Relaxed structures from a DFT study of GaEt3 adsorbed on θ-TaN(0001), with a full layer of NH in the places of the next N

They can include metastable forms and reference structures, such as a clean host or a free molecule. Learned potentials proposed many of the starting structures, and made any amorphous part.

A slab (C6GaH27N48Ta48), relaxed in r2SCAN+rVV10 with the first 36 atoms held:
130
Lattice="10.1499 0 0 -5.0749 8.79 0 0 0 32" pbc="T T F"
Ta 0 0 5
Ta 5.075 0 5
Ta 2.537 1.465 5
Ta 7.612 1.465 5
Ta 0 2.93 5
Ta 5.075 2.93 5
Ta -2.537 4.395 5
Ta 2.537 4.395 5
Ta 0 5.86 5
Ta 5.075 5.86 5
Ta -2.537 7.325 5
Ta 2.537 7.325 5
N 3.383 0 6.44
N 8.458 0 6.44
N 0.846 1.465 6.44
N 5.921 1.465 6.44
N -1.692 2.93 6.44
N 3.383 2.93 6.44
N 0.846 4.395 6.44
N 5.921 4.395 6.44
N -1.692 5.86 6.44
N 3.383 5.86 6.44
N -4.229 7.325 6.44
N 0.846 7.325 6.44
Ta 0 0 7.88
Ta 5.075 0 7.88
Ta 2.537 1.465 7.88
Ta 7.612 1.465 7.88
Ta 0 2.93 7.88
Ta 5.075 2.93 7.88
Ta -2.537 4.395 7.88
Ta 2.537 4.395 7.88
Ta 0 5.86 7.88
Ta 5.075 5.86 7.88
Ta -2.537 7.325 7.88
Ta 2.537 7.325 7.88
N 8.457 0 9.313
N 0.845 1.465 9.312
N 5.92 1.464 9.313
N -1.692 2.93 9.313
N 3.383 2.929 9.312
N 0.845 4.394 9.313
N 5.921 4.394 9.313
N -1.692 5.859 9.313
N 3.383 5.86 9.313
N -4.229 7.324 9.313
N 0.845 7.324 9.313
N -1.692 8.789 9.312
Ta 2.536 1.463 10.768
Ta 7.611 1.464 10.771
Ta -0.002 2.929 10.77
Ta 5.075 2.929 10.77
Ta 2.537 4.394 10.769
Ta 7.611 4.393 10.773
Ta -0.001 5.857 10.771
Ta 5.075 5.858 10.77
Ta -2.539 7.322 10.77
Ta 2.536 7.323 10.77
Ta -0.001 8.787 10.769
Ta 5.073 8.789 10.769
N 8.456 -0.001 12.174
N 0.845 1.465 12.173
N 5.919 1.462 12.175
N 3.384 2.929 12.173
N 8.457 2.929 12.179
N 0.847 4.394 12.175
N 5.92 4.394 12.178
N -1.693 5.859 12.179
N 3.384 5.86 12.174
N 0.845 7.322 12.175
N 5.919 7.326 12.175
N -1.693 8.788 12.173
Ta 10.145 0.002 13.634
Ta 2.536 1.463 13.631
Ta 7.607 1.464 13.638
Ta -0.001 2.93 13.64
Ta 5.075 2.926 13.639
Ta 2.541 4.394 13.634
Ta 7.611 4.393 13.65
Ta -0.001 5.854 13.639
Ta 5.076 5.86 13.639
Ta -2.541 7.322 13.639
Ta 2.536 7.323 13.639
Ta -0.003 8.783 13.634
N 3.383 0.005 14.868
N 8.458 0.001 14.872
N 0.85 1.463 14.868
N 5.916 1.458 14.866
N -1.688 2.926 14.877
N 3.379 2.929 14.867
N 0.854 4.395 14.867
N 5.915 4.394 14.877
N -1.69 5.866 14.877
N 3.384 5.861 14.872
N -4.233 7.333 14.867
N 0.846 7.325 14.872
H 3.399 0.051 15.879
H 0.883 1.437 15.879
H 5.902 1.443 15.877
H -1.661 2.875 15.887
H 3.34 2.925 15.878
H 0.885 4.396 15.877
H 5.856 4.406 15.887
H -1.651 5.92 15.887
H 3.375 5.865 15.885
H 0.854 7.342 15.885
H -4.239 7.365 15.877
H 3.394 8.787 15.885
H 0.063 2.809 17.246
H 4.935 2.909 17.246
H -2.483 7.438 17.256
H 7.292 1.935 17.439
H -0.267 5.336 17.435
H 5.643 5.885 17.427
Ga 7.603 4.386 18.1
C 5.324 2.495 18.181
C 6.851 2.562 18.223
C 0.225 3.351 18.181
C -0.591 4.643 18.221
C 6.4 5.95 18.218
C -3.041 7.304 18.187
H 4.945 1.47 18.262
H 1.303 3.531 18.265
H -3.739 8.146 18.267
H -0.053 2.676 18.994
H 4.875 3.071 18.995
H -2.325 7.401 19.006
H 7.226 2.14 19.165
H -0.411 5.181 19.162
H 5.838 5.833 19.154

A slab (C6GaH27N48Ta48), relaxed in rev-vdW-DF2 with the first 36 atoms held:
130
Lattice="10.1844 0 0 -5.0922 8.8199 0 0 0 32.1088" pbc="T T F"
Ta 0 0 5.017
Ta 5.092 0 5.017
Ta 2.546 1.47 5.017
Ta 7.638 1.47 5.017
Ta 0 2.94 5.017
Ta 5.092 2.94 5.017
Ta -2.546 4.41 5.017
Ta 2.546 4.41 5.017
Ta 0 5.88 5.017
Ta 5.092 5.88 5.017
Ta -2.546 7.35 5.017
Ta 2.546 7.35 5.017
N 3.394 0 6.462
N 8.487 0 6.462
N 0.849 1.47 6.462
N 5.941 1.47 6.462
N -1.698 2.94 6.462
N 3.395 2.94 6.462
N 0.849 4.41 6.462
N 5.941 4.41 6.462
N -1.698 5.88 6.462
N 3.394 5.88 6.462
N -4.243 7.35 6.462
N 0.849 7.35 6.462
Ta 0 0 7.907
Ta 5.092 0 7.907
Ta 2.546 1.47 7.907
Ta 7.638 1.47 7.907
Ta 0 2.94 7.907
Ta 5.092 2.94 7.907
Ta -2.546 4.41 7.907
Ta 2.546 4.41 7.907
Ta 0 5.88 7.907
Ta 5.092 5.88 7.907
Ta -2.546 7.35 7.907
Ta 2.546 7.35 7.907
N 3.394 -0.001 9.344
N 8.486 0 9.345
N 0.848 1.47 9.344
N 5.941 1.47 9.345
N -1.698 2.94 9.345
N 3.395 2.94 9.344
N 0.848 4.41 9.345
N 5.941 4.41 9.345
N -1.698 5.879 9.345
N 3.395 5.88 9.345
N -4.244 7.35 9.345
N 0.848 7.349 9.345
Ta 10.183 -0.001 10.806
Ta 2.546 1.469 10.805
Ta 7.637 1.47 10.807
Ta -0.001 2.94 10.807
Ta 5.092 2.939 10.807
Ta 2.546 4.409 10.806
Ta 7.638 4.409 10.809
Ta -0.001 5.878 10.807
Ta 5.092 5.879 10.807
Ta -2.547 7.348 10.807
Ta 2.545 7.349 10.806
Ta -0.001 8.818 10.806
N 3.394 -0.001 12.214
N 8.486 0 12.215
N 0.848 1.471 12.214
N 5.94 1.469 12.216
N -1.698 2.94 12.219
N 3.396 2.94 12.214
N 0.85 4.41 12.215
N 5.941 4.41 12.219
N -1.698 5.88 12.219
N 3.396 5.881 12.215
N 0.849 7.349 12.215
N -4.244 7.351 12.215
Ta 10.181 0.002 13.679
Ta 2.545 1.469 13.677
Ta 7.636 1.469 13.682
Ta 0 2.941 13.684
Ta 5.093 2.937 13.684
Ta 2.549 4.41 13.679
Ta 7.638 4.409 13.692
Ta 0 5.877 13.683
Ta 5.093 5.881 13.682
Ta -2.549 7.349 13.684
Ta 2.546 7.349 13.683
Ta -0.002 8.815 13.679
N 3.396 0.005 14.92
N 8.487 0.001 14.924
N 0.852 1.469 14.92
N 5.938 1.465 14.918
N -1.694 2.938 14.927
N 3.392 2.94 14.92
N 0.856 4.412 14.918
N 5.938 4.41 14.927
N -1.695 5.885 14.927
N 3.396 5.882 14.924
N -4.246 7.357 14.918
N 0.85 7.351 14.924
H 3.408 0.04 15.941
H 0.876 1.45 15.941
H 5.929 1.451 15.938
H 3.364 2.938 15.941
H 8.509 2.898 15.947
H 0.882 4.416 15.938
H 5.893 4.424 15.947
H -1.661 5.927 15.947
H 3.389 5.887 15.946
H -4.254 7.382 15.938
H 0.858 7.364 15.946
H 3.403 8.818 15.946
H 0.079 2.819 17.394
H 4.948 2.943 17.39
H -2.472 7.489 17.396
H 7.315 1.968 17.583
H -0.259 5.357 17.58
H 5.685 5.925 17.584
C 5.335 2.52 18.331
C 0.254 3.368 18.333
Ga -2.542 4.417 18.29
C -3.033 7.363 18.336
H 4.952 1.486 18.402
C 6.865 2.582 18.384
H 1.341 3.554 18.401
C -0.565 4.663 18.384
C 6.441 6.007 18.386
H -3.737 8.212 18.408
H -0.01 2.688 19.157
H 4.876 3.092 19.153
H -2.309 7.473 19.159
H 7.24 2.14 19.327
H -0.369 5.21 19.324
H 5.87 5.901 19.328

A slab (C6GaH27N48Ta48), relaxed in vdW-DF2 with the first 36 atoms held:
130
Lattice="10.427 0 0 -5.2135 9.03 0 0 0 32.8736" pbc="T T F"
Ta 0 0 5.137
Ta 5.214 0 5.137
Ta 2.606 1.505 5.137
Ta 7.82 1.505 5.137
Ta 0 3.01 5.137
Ta 5.214 3.01 5.137
Ta -2.606 4.515 5.137
Ta 2.606 4.515 5.137
Ta 0 6.02 5.137
Ta 5.213 6.02 5.137
Ta -2.606 7.525 5.137
Ta 2.606 7.525 5.137
N 3.475 0 6.616
N 8.689 0 6.616
N 0.869 1.505 6.616
N 6.083 1.505 6.616
N -1.738 3.01 6.616
N 3.475 3.01 6.616
N 0.869 4.515 6.616
N 6.083 4.515 6.616
N -1.738 6.02 6.616
N 3.475 6.02 6.616
N -4.345 7.525 6.616
N 0.869 7.525 6.616
Ta 0 0 8.095
Ta 5.214 0 8.095
Ta 2.606 1.505 8.095
Ta 7.82 1.505 8.095
Ta 0 3.01 8.095
Ta 5.214 3.01 8.095
Ta -2.606 4.515 8.095
Ta 2.606 4.515 8.095
Ta 0 6.02 8.095
Ta 5.213 6.02 8.095
Ta -2.606 7.525 8.095
Ta 2.606 7.525 8.095
N 3.475 -0.001 9.566
N 8.688 0 9.566
N 0.868 1.505 9.566
N 6.082 1.504 9.566
N -1.738 3.01 9.566
N 3.476 3.01 9.566
N 0.869 4.514 9.566
N 6.082 4.514 9.566
N -1.738 6.019 9.566
N 3.476 6.02 9.566
N -4.345 7.525 9.566
N 0.869 7.524 9.566
Ta 10.426 -0.001 11.064
Ta 2.606 1.504 11.064
Ta 7.819 1.504 11.065
Ta -0.001 3.01 11.065
Ta 5.213 3.009 11.065
Ta 2.607 4.514 11.064
Ta 7.82 4.514 11.067
Ta -0.001 6.018 11.065
Ta 5.213 6.019 11.065
Ta -2.608 7.523 11.065
Ta 2.606 7.524 11.065
Ta -0.001 9.028 11.064
N 8.688 0 12.506
N 0.868 1.505 12.506
N 6.081 1.503 12.506
N -1.739 3.009 12.509
N 3.476 3.009 12.506
N 0.87 4.514 12.506
N 6.082 4.514 12.509
N -1.738 6.019 12.509
N 3.476 6.02 12.506
N -4.346 7.526 12.506
N 0.869 7.523 12.506
N -1.739 9.029 12.505
Ta 10.424 0.002 14.008
Ta 2.606 1.504 14.007
Ta 7.817 1.504 14.01
Ta -0.001 3.011 14.011
Ta 5.214 3.007 14.011
Ta 2.61 4.514 14.008
Ta 7.819 4.514 14.019
Ta 0 6.016 14.01
Ta 5.214 6.021 14.01
Ta -2.61 7.523 14.011
Ta 2.606 7.524 14.012
Ta -0.003 9.025 14.008
N 3.476 0.003 15.258
N 8.689 0.001 15.262
N 0.871 1.504 15.258
N 6.079 1.5 15.257
N -1.735 3.007 15.264
N 3.474 3.009 15.258
N 0.875 4.515 15.257
N 6.078 4.516 15.264
N -1.735 6.024 15.264
N 3.477 6.021 15.262
N -4.347 7.531 15.257
N 0.869 7.525 15.262
H 3.479 0.026 16.275
H 0.888 1.497 16.275
H 6.07 1.487 16.273
H 3.458 3.005 16.275
H 8.71 2.968 16.279
H 0.897 4.517 16.273
H 6.036 4.526 16.279
H 3.473 6.025 16.279
H -1.705 6.062 16.279
H 0.875 7.533 16.279
H -4.354 7.552 16.273
H 3.48 9.029 16.279
H -0.048 2.767 17.875
H 5.026 3.185 17.874
H -2.368 7.608 17.869
H 7.351 2.097 18.006
H -0.272 5.325 18.008
H 5.956 6.137 18.012
H 4.974 1.686 18.8
C 5.394 2.699 18.783
C 6.939 2.688 18.832
C 0.188 3.329 18.784
H 1.276 3.474 18.8
Ga -2.605 4.52 18.78
C -0.576 4.672 18.834
C 6.677 6.201 18.835
C -2.968 7.534 18.78
H -3.636 8.404 18.8
H -0.068 2.691 19.634
H 4.97 3.241 19.633
H -2.283 7.63 19.627
H 7.289 2.196 19.748
H -0.326 5.221 19.75
H 6.08 6.144 19.754
